Computed values

Compound, Space group, System, Functional, Result
Ba4Nb3O10, I4/mmm, -, r²SCAN, particle elongation (Gibbs–Wulff construction) 1; flatness of the Wulff construction 2.24; surface area fraction of the dominant form on the equilibrium crystal shape 54 %; weighted surface energy γ̄ (Wulff shape) 0.816 J/m^2; energy of formation for a particle 5 nanometres in size -2.969 eV per atom; sphericity of the Wulff shape 0.80
CdZnSi2P4, I-4, interstitial F, "the study of a defect (r2SCAN, against HSE06's band edges)", "defect formation energy at mid-gap under the most favorable growth conditions 2.17 eV; formation energy of the interstitial with the Fermi level at midgap, referenced to the pure element -1.92 eV"
ScP, "P63/mmc, No. 194", -, r²SCAN, G 69 GPa; modulus of elasticity 169 GPa
Cd8Zn23CrTe32, "P-42m, No. 111", -, r2SCAN+rVV10, crystal density 5.71 g/cm³; energy above the lowest-energy combination of other phases 24 meV per atom; E_coh 2.58 eV per atom
KSrVO4, "P212121, No. 19", -, r²SCAN, calculated VBM–CBM gap 4.27 eV
Lu2Ir3Si5, "Ibam, No. 72", -, r²SCAN, crystal density 10.99 g/cm³; energy above the lowest-energy combination of other phases -18 meV per atom; E_coh 6.32 eV per atom; total DOS at the Fermi energy 0.31 per eV per atom
SrHf(AsO4)2, C2/m, -, r²SCAN, G 38 GPa; modulus of elasticity 94 GPa
L12 ZrPt3, Pm-3m, temperature: 1600, "PET-MAD corrected by r2SCAN, by classical dynamics at 300 K", "linear CTE at 300 K (MD, DFT-corrected potential) 9.0 ppm/K"